First-principles data

PBE0@PBE gives a freestanding sheet of InBiSTe<sub>2</sub> (remark: doubtful) an ionization potential (IP) of 5.73 eV. DFT-PBE gives Cu2GaAlO4 (C2/m) (-0.5% biaxial strain in the (001) plane) a length of lattice vector a of 11.55 angstrom, a b lattice parameter of 2.930 angstrom, a c-axis length of 5.133 angstrom, a ρ<sub>calc</sub> of 5.558 g cm⁻³, a mean nearest-neighbour (NN) spacing of 1.892 angstrom and a minimum first-shell distance around Ga of 1.994 angstrom. DFT-PBEsol gives cubic perovskite cesium calcium fluoride (Pm-3m) (+2.25% shear strain between [110] and [001]) an elastic strain energy of 0.692 meV per atom and a τ<sub>shear</sub> of 0.528 GPa. MS2 predicts that PtNbS<sub>4</sub> (C2/m) (at 1.5 GPa) has a near-Fermi-level density of states (DOS, window half-width ≈ 0.2 eV) of 0.615 states/eV per atom. rev-vdW-DF2 gives ZnGeCS (Pmm2) a volume per atom of 15.8 Å^3/atom. DFT (LDA) gives hexagonal tungsten carbide a formation energy per atom of -0.24 eV/atom. Experimentally, WC (P-6m2) has a formation enthalpy of -9.1 kcal/mol (hexagonal). DFT-PBE predicts that a freestanding sheet of Ga<sub>2</sub>TeSe (+1% biaxial strain in its plane) has a min. optical phonon freq. at Γ (imag. as negative) of 48.12 cm-1. DFT-r2SCAN gives Sn2Si5Ge7 (Imm2) (Imm2 order with 43% unlike pairs) a ρ<sub>calc</sub> of 4.532 g cm⁻³, a mean nearest-neighbour (NN) spacing of 2.433 angstrom, a length of lattice vector a of 4.031 angstrom, a b lattice parameter of 28.23 angstrom and a c-axis length of 5.707 angstrom. DFT-r2SCAN gives a freestanding sheet of TiS<sub>2</sub> (titanium disulfide) (on the lattice of TiSe2) an electron affinity χ of 5.74 eV. PET-MAD-S 1.6 (machine-learned potential) gives Hf<sub>2</sub>Ta<sub>3</sub>C<sub>5</sub> (I4/mmm) a formation energy per atom of -0.89 eV/atom. DFT-PBE gives InGaAsSb (P3m1) (-3.6% biaxial strain in the (0001) plane) a (0001) out-of-plane strain of 1.909 %. PBE0@PBE predicts that Zr<sub>2</sub>HgCdS<sub>6</sub> (R32) (-0.8% biaxial strain in the (0001) plane) has a calculated minimum direct band gap of 3.014 eV. SevenNet-0 (machine-learned potential) gives Sc<sub>2</sub>O<sub>2</sub>Se (I4/mmm) a bulk elastic modulus of 94 GPa. DFT-PBEsol gives AlGa<sub>3</sub>N<sub>2</sub>Sb<sub>2</sub> (Cmm2) a near-Fermi-level density of states (DOS, window half-width ≈ 0.2 eV) of 0.301 states/eV per atom. EAM (force field) gives PdNi<sub>3</sub> (P-6m2) (remark: without LO-TO splitting) a maximum zone-center phonon frequency (no LO-TO splitting) of 287 cm-1. DFT-PBEsol predicts that Cd4CuGaO6 (P2/m) (at 4.5 GPa) has a calculated band-gap energy of 0.00 eV. DFT-HSE06 predicts that a sheet of SnSSe has a calculated minimum direct band gap of 1.786 eV. DFT-PBEsol predicts that GeSi<sub>3</sub>O<sub>8</sub> (C2/m) (remark: doubtful: it includes the strain energy of another functional's geometry) has a formation energy per atom of -2.47 eV/atom. DFT-r2SCAN predicts that Al<sub>5</sub>P<sub>4</sub>As (Imm2) (-2% uniaxial strain along [100]) has a hole effective mass (harmonic mean over directions) of 0.428 m_e, an elastic strain energy of 3.681 meV per atom and a uniaxial normal stress (compression negative) of -2.765 GPa. DFT (LDA) gives Sn<sub>2</sub>AgIrHf<sub>2</sub> (R3m) (+1.6% uniaxial strain along [1-100]) a calculated band-gap energy of 0.71 eV. PET-OMat-S (machine-learned potential) predicts that Cu<sub>2</sub>IrNiCo<sub>4</sub> (P2/m) (remark: without LO-TO splitting) has a maximum zone-center phonon frequency (no LO-TO splitting) of 290 cm-1. DFT-PBEsol gives Pd<sub>2</sub>Co<sub>2</sub>GeSi<sub>3</sub> (Pm) a volume per atom of 13.3 Å^3/atom. PBE+D3(BJ) gives BeSbSe<sub>3</sub> (R-3) a ρ<sub>calc</sub> of 5.521 g cm⁻³, a mean nearest-neighbour (NN) spacing of 2.455 angstrom, a length of lattice vector a of 6.411 angstrom, a c-axis length of 18.64 angstrom and an average distance from the Be site to its 6 nearest neighbors of 2.460 angstrom. MACE-MPA-0 (machine-learned potential) gives W<sub>3</sub>VGe<sub>4</sub>Si<sub>4</sub> (Imm2) a bulk elastic modulus of 190 GPa. SevenNet-l3i5 (machine-learned potential) gives Pb6SiO8 (P63mc) (remark: without LO-TO splitting) a maximum zone-center phonon frequency (no LO-TO splitting) of 810 cm-1. DFT-PBEsol gives Be (beryllium) (P6<sub>3</sub>/mmc) (-0.8% biaxial strain in the (0001) plane) a length of lattice vector a of 2.239 angstrom, a c-axis length of 3.562 angstrom, a ρ<sub>calc</sub> of 1.936 g cm⁻³, a mean nearest-neighbour (NN) spacing of 2.201 angstrom, a minimum first-shell distance around Be of 2.201 angstrom and a largest Be–ligand distance in the first coordination shell of 2.239 angstrom. As measured, unstrained Be (P63/mmc) has a density of 1850 kg/m³ (at STP). As measured, unstrained Be (hcp, P63/mmc) has a = 2.27, c = 3.59 Å (298 K). DFT-r2SCAN predicts that AlCuCaSb<sub>2</sub> (P3m1) (-0.75% biaxial strain in the (0001) plane) has a near-Fermi-level density of states (DOS, window half-width ≈ 0.2 eV) of 0.070 states/eV per atom. TPSS gives NiCo<sub>2</sub>Mn (Pmma) a near-Fermi-level density of states (DOS, window half-width ≈ 0.2 eV) of 1.131 states/eV per atom, a spin polarization around the Fermi energy of -22.37 % and a highest spin magnetic moment among all atomic sites of 3.073 μB. DFT-PBEsol gives Al<sub>2</sub>InSc<sub>2</sub>N<sub>5</sub> (I4/mmm) a formation energy per atom of -1.25 eV/atom. SevenNet-l3i5 (machine-learned potential) predicts that AgCs<sub>2</sub>PBr<sub>6</sub> (P4/mmm) has a bulk elastic modulus of 22 GPa. rSCAN gives Al<sub>4</sub>AsSb<sub>3</sub> (P3m1) a hole effective mass (harmonic mean over directions) of 0.235 m_e. PET-MAD-S 1.6 (machine-learned potential) predicts that a sheet of Mo4S6TeSe (+3% biaxial strain in its plane) has an elastic strain energy of 22.42 meV per atom and an average in-plane stress σ<sub>2D</sub> (+ tensile, − compressive) of 3.754 N/m.